{"compound": "In2Ga2AsSb3", "space_group": "Cm", "system": "+1.5% biaxial strain in the (001) plane", "method": "DFT-PBEsol", "cell parameter a [Å]": 14.77, "cell length b [Å]": 4.451, "c [Å]": 7.523, "density ρ [g cm⁻³]": 5.530, "⟨dNN⟩ [Å]": 2.612, "smallest first-neighbour distance of gallium [Å]": 2.480}
{"compound": "Ge2HfO8Zr", "space_group": "I-4", "method": "DFT-r2SCAN", "cell parameter a [Å]": 4.863, "c [Å]": 10.54, "density ρ [g cm⁻³]": 7.239, "⟨dNN⟩ [Å]": 1.835, "smallest first-neighbour distance of germanium [Å]": 1.775, "longest Ge–X distance (X = first-shell neighbor) [Å]": 1.775}